Compound & Symmetry & Method & Result \\
\hline
CeTl3 & Pm-3m & r²SCAN & volume 28.1 Å³/atom \\
ScRhAs & Pnma & r²SCAN & compression modulus 155 GPa \\